{"formula": "Ba2OsRhO6", "sg": "No. 148", "xc": "DFT (PBEsol)", "net magnetization [Bohr magnetons per atom]": 0.3}